According to BEEF-vdW, intermetallic Y₃Cu₃AlIn₂ [Ama2] (remark: doubtful: it includes the strain energy of another functional's geometry) has an E_rel (reference: Amm2 ordering, 67% unlike pairs) of 5.702 meV per atom.